DFT results

trigonal ordered Cd0.75Hg0.25S0.25Se0.75 (space group P3m1) by PET-MAD-S 1.6 (machine-learned potential) => elastic tensor component C44 13.57 GPa, Poisson's ratio (Hill) 0.354, longitudinal acoustic velocity (polycrystalline average) 3.459 km/s, transverse elastic wave velocity in the polycrystal 1.645 km/s, θD from the mean sound velocity 181.1 K
rhombohedral Ba4O3 (space group R-3m) by MACE-MPA-0 (machine-learned potential) => elastic tensor component C44 6.69 GPa, Poisson's ratio (Hill) 0.316, longitudinal acoustic velocity (polycrystalline average) 3.127 km/s, transverse elastic wave velocity in the polycrystal 1.621 km/s, θD from the mean sound velocity 178.8 K
hexagonal VNi7 (space group P-6m2) by MEAM (force field) => elastic tensor component C44 75.96 GPa, Poisson's ratio (Hill) 0.299, longitudinal acoustic velocity (polycrystalline average) 5.974 km/s, transverse elastic wave velocity in the polycrystal 3.201 km/s, θD from the mean sound velocity 470.8 K
Co4AgTi5 (space group P4/mmm) by PET-OMat-S (machine-learned potential) => elastic tensor component C44 52.46 GPa, Poisson's ratio (Hill) 0.370, longitudinal acoustic velocity (polycrystalline average) 5.269 km/s, transverse elastic wave velocity in the polycrystal 2.394 km/s, θD from the mean sound velocity 333.0 K
tetragonal Ba5As2OTe (space group P4/mmm) by MACE-MPA-0 (machine-learned potential) => elastic tensor component C44 13.50 GPa, Poisson's ratio (Hill) 0.271, longitudinal acoustic velocity (polycrystalline average) 3.518 km/s, transverse elastic wave velocity in the polycrystal 1.973 km/s, θD from the mean sound velocity 196.4 K
hexagonal SrAg4Zn (space group P-6m2) by HISS => elastic tensor component C44 23.26 GPa, Poisson's ratio (Hill) 0.308, longitudinal acoustic velocity (polycrystalline average) 3.557 km/s, transverse elastic wave velocity in the polycrystal 1.875 km/s, θD from the mean sound velocity 223.3 K
trigonal MgCu3S3Te (space group P3m1) by PET-OMat-S (machine-learned potential) => elastic tensor component C44 8.64 GPa, Poisson's ratio (Hill) 0.410, longitudinal acoustic velocity (polycrystalline average) 4.281 km/s, transverse elastic wave velocity in the polycrystal 1.674 km/s, θD from the mean sound velocity 205.5 K
tetragonal Pt4Co4Ge (space group I4/mmm) by SevenNet-0 (machine-learned potential) => elastic tensor component C44 58.70 GPa, Poisson's ratio (Hill) 0.391, longitudinal acoustic velocity (polycrystalline average) 4.245 km/s, transverse elastic wave velocity in the polycrystal 1.794 km/s, θD from the mean sound velocity 253.1 K
tetragonal EuAgSF (space group P4/nmm) by SevenNet-0 (machine-learned potential) => elastic tensor component C44 16.62 GPa, Poisson's ratio (Hill) 0.349, longitudinal acoustic velocity (polycrystalline average) 3.684 km/s, transverse elastic wave velocity in the polycrystal 1.774 km/s, θD from the mean sound velocity 222.7 K
Ta2MoSi2C5 (space group P3m1), P3m1 order with 36% unlike pairs by PET-OMAD-S (machine-learned potential) => elastic tensor component C44 44.14 GPa, largest normal-mode wavenumber at the simulation cell's Brillouin-zone center 799.5 cm^-1, ΔE relative to the P3m1 ordered structure (43% unlike pairs) -27.62 meV/atom, Poisson's ratio (Hill) 0.345, longitudinal acoustic velocity (polycrystalline average) 6.300 km/s, transverse elastic wave velocity in the polycrystal 3.067 km/s
tetragonal AuZn8 (space group I4/mmm) by PET-MAD-S 1.6 (machine-learned potential) => elastic tensor component C44 8.03 GPa, Poisson's ratio (Hill) 0.425, longitudinal acoustic velocity (polycrystalline average) 3.365 km/s, transverse elastic wave velocity in the polycrystal 1.218 km/s, θD from the mean sound velocity 168.7 K
rhombohedral Li3NbSeTe3 (space group R3m) by MACE-MPA-0+D3(BJ) (machine-learned potential) => elastic tensor component C44 10.35 GPa, Poisson's ratio (Hill) 0.306, longitudinal acoustic velocity (polycrystalline average) 2.519 km/s, transverse elastic wave velocity in the polycrystal 1.333 km/s, θD from the mean sound velocity 140.2 K
SrCoCuZn (space group R3m) by PBEsol (remark: doubtful: the cell is unstable against strain in DFT) => elastic tensor component C44 13.48 GPa, Poisson's ratio (Hill) 0.300, longitudinal acoustic velocity (polycrystalline average) 4.231 km/s, transverse elastic wave velocity in the polycrystal 2.261 km/s, θD from the mean sound velocity 280.4 K
MgSc2Te4 (space group R-3m) by PET-MAD-S 1.6+D3(BJ) (machine-learned potential) => elastic tensor component C44 13.80 GPa, Poisson's ratio (Hill) 0.243, longitudinal acoustic velocity (polycrystalline average) 3.373 km/s, transverse elastic wave velocity in the polycrystal 1.965 km/s, θD from the mean sound velocity 211.8 K
Cu5Cd2Al (space group I4/mmm) by MACE-MPA-0 (machine-learned potential) => elastic tensor component C44 70.72 GPa, Poisson's ratio (Hill) 0.343, longitudinal acoustic velocity (polycrystalline average) 4.346 km/s, transverse elastic wave velocity in the polycrystal 2.124 km/s, θD from the mean sound velocity 292.3 K
tetragonal MnPtCu2 (space group P4/mmm) by PET-OMat-S (machine-learned potential) => elastic tensor component C44 86.10 GPa, Poisson's ratio (Hill) 0.321, longitudinal acoustic velocity (polycrystalline average) 4.486 km/s, transverse elastic wave velocity in the polycrystal 2.306 km/s, θD from the mean sound velocity 323.1 K
trigonal Mn2Pd3Ge (space group P-3m1), 6 GPa by PBEsol => elastic tensor component C44 28.11 GPa, maximum local spin moment 3.848 Bohr magnetons
Nb2Rh2GaBi (space group I-42d) by MACE-MPA-0 (machine-learned potential) => elastic tensor component C44 65.40 GPa, Poisson's ratio (Hill) 0.331, longitudinal acoustic velocity (polycrystalline average) 4.918 km/s, transverse elastic wave velocity in the polycrystal 2.473 km/s, θD from the mean sound velocity 305.9 K
hexagonal Y3FeInS7 (space group P63) by PET-OMat-S (machine-learned potential) => elastic tensor component C44 27.39 GPa, Poisson's ratio (Hill) 0.296, longitudinal acoustic velocity (polycrystalline average) 4.852 km/s, transverse elastic wave velocity in the polycrystal 2.612 km/s, θD from the mean sound velocity 314.9 K
tetragonal Hf4ZrN4 (space group I4/m) by PET-MAD-S 1.6 (machine-learned potential) => elastic tensor component C44 111.3 GPa, Poisson's ratio (Hill) 0.234, longitudinal acoustic velocity (polycrystalline average) 5.649 km/s, transverse elastic wave velocity in the polycrystal 3.330 km/s, θD from the mean sound velocity 467.5 K
tetragonal Co4NiAl5 (space group P4/mmm) by EAM (force field) => elastic tensor component C44 70.00 GPa, Poisson's ratio (Hill) 0.394, longitudinal acoustic velocity (polycrystalline average) 5.465 km/s, transverse elastic wave velocity in the polycrystal 2.286 km/s, θD from the mean sound velocity 326.4 K
rhombohedral RbK4CuSb2 (space group R-3m) by PET-MAD-S 1.6 (machine-learned potential) => elastic tensor component C44 5.08 GPa, Poisson's ratio (Hill) 0.296
tetragonal YCrCo6 (space group P4/mmm) by PET-OMat-S (machine-learned potential) => elastic tensor component C44 77.76 GPa, Poisson's ratio (Hill) 0.279, longitudinal acoustic velocity (polycrystalline average) 4.962 km/s, transverse elastic wave velocity in the polycrystal 2.748 km/s, θD from the mean sound velocity 394.0 K
rhombohedral TiNb2Pt4Al (space group R-3m) by HSE06 (remark: doubtful: the cell is unstable against strain in DFT) => elastic tensor component C44 28.67 GPa, Poisson's ratio (Hill) 0.411, longitudinal acoustic velocity (polycrystalline average) 4.354 km/s, transverse elastic wave velocity in the polycrystal 1.689 km/s, θD from the mean sound velocity 226.6 K